DFT results

[DFT (PBEsol)] As3CaLa3S (space group P-6m2, No. 187): crystal density = 4.594 g/cm3, mean distance to the closest neighbouring atom = 2.883 Å, lattice parameter a = 5.033 Å, length of lattice vector c = 11.76 Å, average distance from the Ca site to its 3 nearest neighbors = 2.906 Å
[DFT (PBE)] fcc Ag: crystal density = 10.04 g/cm3, lattice parameter a = 4.147 Å, average distance from the Ag site to its 12 nearest neighbors = 2.933 Å; vs experimental value: density = 10.5 g/cm³ (pure), a = 4.086 Å (fcc, 298 K)
[PBE+D3(BJ)] BiSbTe3 (space group R-3m), R-3m order with 33% unlike pairs: crystal density = 7.286 g/cm3, mean distance to the closest neighbouring atom = 3.063 Å, lattice parameter a = 4.330 Å, length of lattice vector c = 60.09 Å
[DFT (PBE)] ordered Ga0.5Al0.5 (space group R-3m, No. 166), +1.5% biaxial strain parallel to (10-10): crystal density = 4.546 g/cm3, mean distance to the closest neighbouring atom = 2.892 Å, smallest first-neighbour distance of gallium = 2.892 Å, distance from Ga to its farthest first-shell neighbor = 3.018 Å
[DFT (PBEsol)] AuCu2RhZn4 (space group Pmmm, No. 47): crystal density = 10.71 g/cm3, mean distance to the closest neighbouring atom = 2.594 Å, lattice parameter a = 3.499 Å, lattice parameter b = 5.481 Å, length of lattice vector c = 5.567 Å, average distance from the Rh site to its 12 nearest neighbors = 2.668 Å
[DFT (PBEsol)] Co5Fe6Pt (space group Pmmm, No. 47): crystal density = 9.997 g/cm3, mean distance to the closest neighbouring atom = 2.427 Å, lattice parameter a = 2.802 Å, lattice parameter b = 5.681 Å, length of lattice vector c = 8.607 Å, average distance from the Pt site to its 8 nearest neighbors = 2.574 Å
[DFT (PBEsol)] rock-salt SnSe (space group Fm-3m), +1.6% biaxial strain in the (001) plane: crystal density = 6.091 g/cm3, mean distance to the closest neighbouring atom = 2.962 Å, smallest first-neighbour distance of tin = 2.962 Å, distance from Sn to its farthest first-shell neighbor = 3.016 Å, strain along the (001) plane normal = -0.242 %; vs experimental value: unstrained SnSe (orthorhombic, Pnma): density = 6.179 g/cm³ (300 K)
[DFT (PBE)] TiCoPd3Si10 (space group R3m): crystal density = 5.001 g/cm3, mean distance to the closest neighbouring atom = 2.440 Å, lattice parameter a = 3.785 Å, length of lattice vector c = 56.76 Å, average distance from the Pd site to its 8 nearest neighbors = 2.547 Å
[DFT (PBEsol)] BaNb2O6Pb (space group P4/mmm, No. 123): crystal density = 7.805 g/cm3, mean distance to the closest neighbouring atom = 2.194 Å, lattice parameter a = 4.052 Å, length of lattice vector c = 8.117 Å, average distance from the Nb site to its 6 nearest neighbors = 2.027 Å
[r2SCAN meta-GGA] Al5CuNi3Ru (space group P4mm, No. 99): crystal density = 6.412 g/cm3, mean distance to the closest neighbouring atom = 2.509 Å, lattice parameter a = 2.947 Å, length of lattice vector c = 14.18 Å, average distance from the Ru site to its 14 nearest neighbors = 2.701 Å
[DFT (PBE)] KBiNb2O6 (space group P4/mmm): crystal density = 6.586 g/cm3, mean distance to the closest neighbouring atom = 2.188 Å, lattice parameter a = 4.043 Å, length of lattice vector c = 8.173 Å, average distance from the Bi site to its 12 nearest neighbors = 2.856 Å
[DFT (PBEsol)] HgO2Sr (space group Pnma, No. 62): crystal density = 8.521 g/cm3, mean distance to the closest neighbouring atom = 2.290 Å, lattice parameter a = 6.166 Å, lattice parameter b = 3.423 Å, length of lattice vector c = 11.83 Å, average distance from the Hg site to its 4 nearest neighbors = 2.312 Å
[DFT (PBE)] TiTaAlC (space group P-6m2): crystal density = 7.811 g/cm3, mean distance to the closest neighbouring atom = 2.329 Å, lattice parameter a = 3.079 Å, length of lattice vector c = 27.73 Å
[DFT (PBEsol)] LaNaS2 (space group R-3m, No. 166): crystal density = 3.781 g/cm3, mean distance to the closest neighbouring atom = 2.893 Å, lattice parameter a = 4.188 Å, length of lattice vector c = 19.61 Å, average distance from the La site to its 6 nearest neighbors = 2.866 Å
[r2SCAN+D3(BJ)] bulk Janus 2H-MoSSe: crystal density = 6.005 g/cm3, mean distance to the closest neighbouring atom = 2.445 Å
[DFT (PBEsol)] CsLaO6Sn2 (space group I-42m, No. 121): crystal density = 7.238 g/cm3, mean distance to the closest neighbouring atom = 2.206 Å, lattice parameter a = 5.753 Å, length of lattice vector c = 8.390 Å, average distance from the Cs site to its 8 nearest neighbors = 2.867 Å
[DFT (PBE)] MgPb (space group R-3m, No. 166): crystal density = 7.174 g/cm3, mean distance to the closest neighbouring atom = 3.192 Å, lattice parameter a = 3.559 Å, length of lattice vector c = 14.66 Å, average distance from the Mg site to its 12 nearest neighbors = 3.375 Å
[DFT (PBE)] BiCa2O6V (space group I4/m, No. 87): crystal density = 5.408 g/cm3, mean distance to the closest neighbouring atom = 2.050 Å, lattice parameter a = 5.686 Å, length of lattice vector c = 8.283 Å, average distance from the Bi site to its 6 nearest neighbors = 2.305 Å
[DFT (PBE)] CoGe2Pd3Si2 (space group Pm, No. 6): crystal density = 8.038 g/cm3, mean distance to the closest neighbouring atom = 2.409 Å, lattice parameter a = 5.604 Å, lattice parameter b = 3.435 Å, length of lattice vector c = 6.220 Å, β (conventional cell) = 90.11 degrees
[DFT (PBEsol)] Co2PdSi6 (space group P-3m1, No. 164): crystal density = 5.377 g/cm3, mean distance to the closest neighbouring atom = 2.290 Å, lattice parameter a = 3.820 Å, length of lattice vector c = 9.601 Å, average distance from the Pd site to its 8 nearest neighbors = 2.465 Å
[r2SCAN meta-GGA] Al3C5Nb3 (space group P63/mmc, No. 194): crystal density = 5.668 g/cm3, mean distance to the closest neighbouring atom = 2.089 Å, lattice parameter a = 3.256 Å, length of lattice vector c = 26.79 Å, average distance from the Nb site to its 6 nearest neighbors = 2.304 Å
[DFT (PBEsol)] FeNi3 (space group Pmmm, No. 47): crystal density = 9.102 g/cm3, mean distance to the closest neighbouring atom = 2.447 Å, lattice parameter a = 2.453 Å, lattice parameter b = 3.496 Å, length of lattice vector c = 4.934 Å, average distance from the Ni site to its 12 nearest neighbors = 2.463 Å
[DFT (PBEsol)] AsB6Sb5 (space group Cm, No. 8): crystal density = 6.031 g/cm3, mean distance to the closest neighbouring atom = 2.198 Å, lattice parameter a = 12.10 Å, lattice parameter b = 3.649 Å, length of lattice vector c = 10.33 Å, β (conventional cell) = 115.2 degrees
[r2SCAN meta-GGA] AsCa4Sn (space group I4mm, No. 107): crystal density = 3.294 g/cm3, mean distance to the closest neighbouring atom = 3.106 Å, lattice parameter a = 4.628 Å, length of lattice vector c = 16.66 Å, average distance from the Sn site to its 9 nearest neighbors = 3.314 Å
[DFT (PBEsol)] ordered AlP0.5As0.5 (space group P-4m2, No. 115): crystal density = 3.070 g/cm3, mean distance to the closest neighbouring atom = 2.405 Å, lattice parameter a = 3.943 Å, length of lattice vector c = 11.12 Å, average distance from the Al site to its 4 nearest neighbors = 2.413 Å
[DFT (PBE)] BiMnO2S (space group P4mm, No. 99): crystal density = 6.643 g/cm3, mean distance to the closest neighbouring atom = 2.147 Å, lattice parameter a = 3.803 Å, length of lattice vector c = 5.669 Å, average distance from the Mn site to its 5 nearest neighbors = 2.054 Å
[DFT (PBE)] InAl5N3As3 (space group P3m1): crystal density = 4.210 g/cm3, mean distance to the closest neighbouring atom = 2.113 Å, lattice parameter a = 3.306 Å, length of lattice vector c = 21.52 Å, average distance from the As site to its 4 nearest neighbors = 2.661 Å
[DFT (PBEsol)] CoPd3 (space group P4/mmm, No. 123): crystal density = 11.34 g/cm3, mean distance to the closest neighbouring atom = 2.604 Å, lattice parameter a = 3.138 Å, length of lattice vector c = 5.624 Å, average distance from the Pd site to its 10 nearest neighbors = 2.677 Å
[DFT (PBEsol)] RuVO4 (space group P21/c): crystal density = 6.580 g/cm3, mean distance to the closest neighbouring atom = 1.929 Å, lattice parameter a = 4.786 Å, lattice parameter b = 4.768 Å, length of lattice vector c = 4.778 Å, β (conventional cell) = 90.47 degrees
[DFT (PBEsol)] Pd4GeSi3 (space group Pm): crystal density = 8.109 g/cm3, mean distance to the closest neighbouring atom = 2.446 Å, lattice parameter a = 5.643 Å, lattice parameter b = 3.446 Å, length of lattice vector c = 6.135 Å, β (conventional cell) = 90.04 degrees
[DFT (PBE)] Mn6N2OsPt (space group P4/mmm, No. 123) (remark: doubtful): crystal density = 10.61 g/cm3, mean distance to the closest neighbouring atom = 2.090 Å, lattice parameter a = 3.869 Å, length of lattice vector c = 7.768 Å, average distance from the Os site to its 12 nearest neighbors = 2.663 Å
[rev-vdW-DF2] CdCl6Pb2 (space group P3m1, No. 156): crystal density = 4.772 g/cm3, mean distance to the closest neighbouring atom = 2.835 Å, lattice parameter a = 4.141 Å, average distance from the Cl site to its 3 nearest neighbors = 2.835 Å